Simulation summary

According to r²SCAN, B2Ta3 [#127] (remark: not checked against measurements) has a Ta s contribution to the projected density of states at the Fermi level of 4 %, a Ta p-orbital share of the PDOS at EF of 4 %, a Ta d contribution to the projected density of states at the Fermi level of 79 %, a B s contribution to the projected density of states at the Fermi level of 1 % and a B p-orbital share of the PDOS at EF of 13 %.